DFT results

crystal  symmetry  system  theory  remark  result
monoclinic Ag₂TiS₃  Cc, No. 9  -  r²SCAN  -  mean Ti-site bond distance (CN = 4) 2.290 Å
trigonal TiSnS₂Se₂  P3̄m1, No. 164  -  LDA  doubtful: the gap is so narrow that the bands may be crossed or inverted  calculated band gap 0.0 eV
Ga4SiC4  P63mc  +1.5% biaxial strain in the (0001) plane, other dimensions held  HSE06  -  mean nearest-neighbor separation 1.980 Å; minimum distance from C to its nearest neighbors 1.887 Å; d_max from C to its first coordination shell 2.191 Å
monoclinic TaMo₂W₃Al₂  C2, No. 5  -  AM05  -  density of states N(E) averaged over approximately EF ± 0.2 eV 0.310 states/eV per atom
triclinic C₁₀H₆Te₂  P1̄, No. 2  -  M06-HF  -  calculated band gap 8.0 eV
GaAl2P3  P3m1  -1.6% uniaxial strain along [0001]  MACE-MPA-0 (machine-learned potential)  -  frequency of the lowest Γ-point optical mode (negative values denote imaginary frequencies) 80.80 cm⁻¹
FeCo5Zn2  I4/mmm  -  MACE-MPA-0 (machine-learned potential)  -  formation energy 0.0 eV per atom
SrMoW5S8  P1  at 15 GPa  revTPSS  -  density of states N(E) averaged over approximately EF ± 0.4 eV 0.428 states/eV per atom